Calculated properties

Crystal, System, Theory, Remark, Result
solid C7H16BN (SMILES [BH3-][N+]12CCC(CC1)CC2), "molecular crystal, P213, Z = 4 (primitive cell)", r2SCAN-D4//rev-vdW-DF2, the same calculation in rev-vdW-DF2 missed its lab check on differences between like compounds; melting and decomposition are ignored, log10 of the vapor pressure in Pa (25 °C) 0.3; log10 of the vapor pressure in Pa (75 °C) 2.3; log10 of the vapor pressure in Pa (125 °C) 3.8; log10 of the vapor pressure in Pa (175 °C) 5.0; sublimation temperature at a vapor pressure of 1 Torr 343 K
solid Er2(OtBu)2(C5H5)4, "P21/c phase, molecular solid, 2 formula units in each primitive cell", rev-vdW-DF2, "this method missed its lab check on differences between like compounds; melting and decomposition are ignored; this method overstates metal-organics' vapor pressures, on average over tenfold; a very soft mode may overstate the entropy and pressure; this functional's sublimation energies depend on the pseudopotentials", log10 of the vapor pressure in Pa (25 °C) -11.7; log10 of the vapor pressure in Pa (225 °C) 0.6; log10 of the vapor pressure in Pa (275 °C) 2.2; log10 of the vapor pressure in Pa (325 °C) 3.6; sublimation temperature at a vapor pressure of 1 Torr 545 K
solid Ga2(C7H13N2)2(Me)4 (C7H13N2 has SMILES CC(C)[N-]C1=NCCC1), "molecular crystal, space group P21/c, 2 formula units per primitive cell, hypothetical packing copied from the Al analogue", PBE0-D4//rev-vdW-DF2, "the same calculation in rev-vdW-DF2 missed its lab check on differences between like compounds; melting and decomposition are ignored; this method overstates metal-organics' vapor pressures, on average over tenfold", log10 of the vapor pressure in Pa (25 °C) -0.7
solid V2(OiPr)8, "molecular crystal, sp. gr. P-1, Z(primitive) = 1", r2SCAN-D4//rev-vdW-DF2, "the same calculation in rev-vdW-DF2 missed its lab check on differences between like compounds; melting and decomposition are ignored; this method overstates metal-organics' vapor pressures, on average over tenfold", log10 of the vapor pressure in Pa (0 °C) -0.2; log10 of the vapor pressure in Pa (25 °C) 1.5; log10 of the vapor pressure in Pa (50 °C) 3.0; log10 of the vapor pressure in Pa (100 °C) 5.4; sublimation temperature at a vapor pressure of 1 Torr 307 K
solid Ni(C8H16N3S2)2 (C8H16N3S2 has SMILES CCN(CC)C([S-])=NC(=S)N(C)C), "P21/c phase, molecular solid, 2 formula units in each primitive cell", PBE0-D4//rev-vdW-DF2, "the same calculation in rev-vdW-DF2 missed its lab check on differences between like compounds; melting and decomposition are ignored; this method overstates metal-organics' vapor pressures, on average over tenfold; a very soft mode may overstate the entropy and pressure", log10 of the vapor pressure in Pa (25 °C) -12.6; log10 of the vapor pressure in Pa (275 °C) 2.9; log10 of the vapor pressure in Pa (325 °C) 4.5; log10 of the vapor pressure in Pa (375 °C) 5.7; sublimation temperature at a vapor pressure of 1 Torr 525 K
V(acac)3 in the solid state, "molecular crystal, space group P21/c", PBE0-D4//rev-vdW-DF2, "the same calculation in rev-vdW-DF2 missed its lab check on differences between like compounds; melting and decomposition are ignored; this method overstates metal-organics' vapor pressures, on average over tenfold; the crystal's vibrations may need more k-points", log10 of the vapor pressure in Pa (25 °C) -2.1; log10 of the vapor pressure in Pa (100 °C) 2.1; log10 of the vapor pressure in Pa (150 °C) 4.1; log10 of the vapor pressure in Pa (200 °C) 5.7; sublimation temperature at a vapor pressure of 1 Torr 373 K
solid Ca(C9H10BN6)2 (C9H10BN6 has SMILES c1cnn([BH-](n2cccn2)n2cccn2)c1), "P21/c molecular solid, 4 f.u. in each primitive cell, hypothetical packing borrowed from the analogous strontium compound", r2SCAN+rVV10//rev-vdW-DF2, the same calculation in rev-vdW-DF2 missed its lab check on differences between like compounds; melting and decomposition are ignored, log10 of the vapor pressure in Pa (25 °C) -8.8; log10 of the vapor pressure in Pa (125 °C) -1.7; log10 of the vapor pressure in Pa (175 °C) 0.6; log10 of the vapor pressure in Pa (225 °C) 2.5; sublimation temperature at a vapor pressure of 1 Torr 488 K
solid Cu2(C10H21N2)2 (C10H21N2 has SMILES CCC(C)N=C(C)[N-]C(C)CC), "molecular crystal in C2/c with Z = 2 in the primitive cell, ordered approximant of a disordered structure", r2SCAN-D4//rev-vdW-DF2, "the same calculation in rev-vdW-DF2 missed its lab check on differences between like compounds; melting and decomposition are ignored; this method overstates metal-organics' vapor pressures, on average over tenfold; the crystal's structure is less sure, from a coarse mesh; a very soft mode may overstate the entropy and pressure", log10 of the vapor pressure in Pa (125 °C) 1.8
solid Re(C10H8N)(CO)3 (C10H8N has SMILES C1=C[N-]C(=C2C=CC=C2)C=C1), "P21/c phase, molecular solid, 4 formula units in each primitive cell", rev-vdW-DF2, "this method missed its lab check on differences between like compounds; melting and decomposition are ignored; this method overstates metal-organics' vapor pressures, on average over tenfold; a very soft mode may overstate the entropy and pressure; this functional's sublimation energies depend on the pseudopotentials", log10 of the vapor pressure in Pa (25 °C) -2.4; log10 of the vapor pressure in Pa (50 °C) -0.8; log10 of the vapor pressure in Pa (100 °C) 1.7; log10 of the vapor pressure in Pa (150 °C) 3.5; sublimation temperature at a vapor pressure of 1 Torr 384 K
solid Mn(C4H11NO)(acac)2 (C4H11NO has SMILES CN(C)CCO), "molecular crystal, space group P-1, 2 formula units per primitive cell", r2SCAN+rVV10//rev-vdW-DF2, the same calculation in rev-vdW-DF2 missed its lab check on differences between like compounds; melting and decomposition are ignored, log10 of the vapor pressure in Pa (25 °C) -8.8; log10 of the vapor pressure in Pa (125 °C) -1.8; log10 of the vapor pressure in Pa (175 °C) 0.5; log10 of the vapor pressure in Pa (225 °C) 2.4; sublimation temperature at a vapor pressure of 1 Torr 491 K
solid Mg2(C8H11N2)2(tBu)2 (C8H11N2 has SMILES CC(C)N=Cc1ccc[n-]1), "molecular crystal, sp. gr. P-1, Z(primitive) = 1", r2SCAN-D4//rev-vdW-DF2, "the same calculation in rev-vdW-DF2 missed its lab check on differences between like compounds; melting and decomposition are ignored; this method overstates metal-organics' vapor pressures, on average over tenfold", log10 of the vapor pressure in Pa (25 °C) -5.8; log10 of the vapor pressure in Pa (125 °C) 0.5; log10 of the vapor pressure in Pa (175 °C) 2.6; log10 of the vapor pressure in Pa (225 °C) 4.3; sublimation temperature at a vapor pressure of 1 Torr 436 K
solid In2(C4H7O3)2(Me)4 (C4H7O3 has SMILES COC(=O)C(C)[O-]), "molecular crystal, space group P1, 1 formula unit per primitive cell", r2SCAN-D4//rev-vdW-DF2, "the same calculation in rev-vdW-DF2 missed its lab check on differences between like compounds; melting and decomposition are ignored; this method overstates metal-organics' vapor pressures, on average over tenfold; a very soft mode may overstate the entropy and pressure", log10 of the vapor pressure in Pa (25 °C) 0.7; log10 of the vapor pressure in Pa (75 °C) 3.5; log10 of the vapor pressure in Pa (125 °C) 5.5; sublimation temperature at a vapor pressure of 1 Torr 321 K
solid Mg(C6H8B)2 (C6H8B has SMILES CB1C=C[CH-]C=C1), "P21/c phase, molecular solid, 2 formula units in each primitive cell", r2SCAN+rVV10//rev-vdW-DF2, the same calculation in rev-vdW-DF2 missed its lab check on differences between like compounds; melting and decomposition are ignored; a very soft mode may overstate the entropy and pressure, log10 of the vapor pressure in Pa (25 °C) -0.1; log10 of the vapor pressure in Pa (75 °C) 2.2; log10 of the vapor pressure in Pa (125 °C) 4.0; sublimation temperature at a vapor pressure of 1 Torr 346 K
solid Mn2(C7H12N3)2(C5H5)2 (C7H12N3 has SMILES C1CN=C2[N-]CCCN2C1), "molecular crystal, sp. gr. P-1, Z(primitive) = 1", r2SCAN-D4//rev-vdW-DF2, "the same calculation in rev-vdW-DF2 missed its lab check on differences between like compounds; melting and decomposition are ignored; this method overstates metal-organics' vapor pressures, on average over tenfold; the crystal's bond lengths may be wrong, to judge by measurements; a very soft mode may overstate the entropy and pressure", log10 of the vapor pressure in Pa (25 °C) -9.3; log10 of the vapor pressure in Pa (200 °C) 1.2; log10 of the vapor pressure in Pa (250 °C) 2.9; log10 of the vapor pressure in Pa (300 °C) 4.3; sublimation temperature at a vapor pressure of 1 Torr 500 K
solid Cu2(C6H6F9O3P)4(O2CCF3)2 (C6H6F9O3P has SMILES FC(F)(F)COP(OCC(F)(F)F)OCC(F)(F)F), "molecular crystal, space group P21/c, 2 formula units per primitive cell, an ordered model of a disordered crystal", r2SCAN+rVV10//rev-vdW-DF2, the same calculation in rev-vdW-DF2 missed its lab check on differences between like compounds; melting and decomposition are ignored; a very soft mode may overstate the entropy and pressure, log10 of the vapor pressure in Pa (25 °C) -14.6; log10 of the vapor pressure in Pa (150 °C) -3.9; log10 of the vapor pressure in Pa (200 °C) -1.2; log10 of the vapor pressure in Pa (250 °C) 1.0; sublimation temperature at a vapor pressure of 1 Torr 555 K
solid Os(C9H12)(acac)2 (C9H12 has SMILES C1=CC2CC=CC(C1)C2), "molecular crystal, space group P-1, 2 formula units per primitive cell, hypothetical packing copied from the Ru analogue", PBE0-D4//rev-vdW-DF2, "the same calculation in rev-vdW-DF2 missed its lab check on differences between like compounds; melting and decomposition are ignored; this method overstates metal-organics' vapor pressures, on average over tenfold", log10 of the vapor pressure in Pa (25 °C) -2.5; log10 of the vapor pressure in Pa (125 °C) 2.6; log10 of the vapor pressure in Pa (175 °C) 4.3; log10 of the vapor pressure in Pa (225 °C) 5.6; sublimation temperature at a vapor pressure of 1 Torr 386 K
solid Fe(C14H16) (C14H16 has SMILES CC(CCc1ccc[cH-]1)c1ccc[cH-]1), "P21/c phase, molecular solid, 4 formula units in each primitive cell", r2SCAN+rVV10//rev-vdW-DF2, the same calculation in rev-vdW-DF2 missed its lab check on differences between like compounds; melting and decomposition are ignored, log10 of the vapor pressure in Pa (25 °C) -1.7; log10 of the vapor pressure in Pa (75 °C) 0.9; log10 of the vapor pressure in Pa (125 °C) 2.7; sublimation temperature at a vapor pressure of 1 Torr 381 K
solid Y(thd)3(bipy), "P-1 molecular solid, 2 f.u. in each primitive cell, hypothetical packing borrowed from the analogous dysprosium compound", rev-vdW-DF2, "this method missed its lab check on differences between like compounds; melting and decomposition are ignored; this method overstates metal-organics' vapor pressures, on average over tenfold; this functional's sublimation energies depend on the pseudopotentials", log10 of the vapor pressure in Pa (25 °C) -12.5; log10 of the vapor pressure in Pa (175 °C) -0.7; log10 of the vapor pressure in Pa (225 °C) 1.7; log10 of the vapor pressure in Pa (275 °C) 3.5; sublimation temperature at a vapor pressure of 1 Torr 510 K